Crystal  Symmetry  Method  Energy of formation [eV/atom]
C6H6CoNO3P  P-1  r2SCAN+rVV10  -0.55
PbMgSnBr6  P42nm  r2SCAN+rVV10  -1.13
Mg2Bi  P4/nmm  r2SCAN+rVV10  -0.17
olivine LiCdPO4  -  r2SCAN  -2.25
Sr3Ca5Mn7TiO24  Cm  r2SCAN+U  -2.63
Ca3Mg2Cu2As4  P-3m1  r2SCAN  -1.02
NbV5Fe6  Cmmm  r2SCAN  -0.02
GeTa3S6  P63/mcm  r2SCAN  -1.08
Cs2PtH4  P42/mnm  r2SCAN  -0.49
Ca3NiGa3  C2/m  r2SCAN  -0.48
Ba4GaBi8  Pmm2  r2SCAN+rVV10  -0.71
LaMg2  P63/mmc  r2SCAN  -0.14
La4Te3  C2/m  r2SCAN+rVV10  -1.51
Sr2AlGe3  Fmmm  r2SCAN  -0.50
Mg2ZrZn  Pmmm  r2SCAN  -0.08
NaCdInCl6  P-31c  r2SCAN+rVV10  -1.61